Calculated properties

Crystal; Space group; System; Theory; Remark; Result
TaIr2Ag; Fm-3m; -; PET-OMat-S (machine-learned potential); without LO-TO splitting; highest optical phonon frequency at Γ 187 cm^-1
NbZrMo2Si8; Amm2; -; PBEsol; -; formation energy -0.42 eV per atom
Rb2K2Ni2O5; P21/c; -; PBE+U; -; magnetic moment per atom 0.00 μB per atom
In5Ga3S8; P3m1; -; MACE-MPA-0+D3(BJ) (machine-learned potential); -; atomic volume 25.1 Å3/atom
tantalum arsenide; I41md; -; PBEsol; -; second-order elastic constant C44 91.61 GPa
TaMo; Pm-3m; (111) plane strained biaxially by +0.5%; vdW-DF-cx; -; atomic volume 16.5 Å3/atom
VWO5; I4mm; -; r2SCAN; -; atomic volume 16.5 Å3/atom
Ge2Ga2Te5; P-3m1; +0.8% biaxial strain in the (0001) plane; rev-vdW-DF2; -; ε⊥ (normal to the (0001) plane) -0.909 %